compound; symmetry; theory; result
C13H16AgClN2; P-1; r2SCAN+rVV10; "silver 4d occupation number per atom 9.8; occupied Ag 4d band center relative to the valence band maximum -2.37 eV; carbon 2p occupation number per atom 2.9; occupied C 2p band center relative to the valence band maximum -5.03 eV; nitrogen 2p occupation number per atom 3.0; occupied N 2p band center relative to the valence band maximum -6.24 eV"
B20 RhSn; -; r2SCAN; "rhodium 4d occupation number per atom 8.5; band center ε_4d − EF of occupied Rh states -2.47 eV; tin 5s occupation number per atom 1.3; band center ε_5s − EF of occupied Sn states -8.19 eV; tin 5p occupation number per atom 2.5; band center ε_5p − EF of occupied Sn states -4.16 eV"
C20H16Cl2N4O8Pt; P-1; r2SCAN+rVV10; "nitrogen 2p occupation number per atom 3.5; occupied N 2p band center relative to the valence band maximum -5.43 eV; hydrogen 1s occupation number per atom 0.7; occupied H 1s band center relative to the valence band maximum -5.83 eV; platinum 5d occupation number per atom 8.4; occupied Pt 5d band center relative to the valence band maximum -1.54 eV"
strontium palladium gold germanide (Sr2Pd3AuGe4); P-4m2; r2SCAN; "germanium 4p occupation number per atom 3.1; band center ε_4p − EF of occupied Ge states -3.01 eV"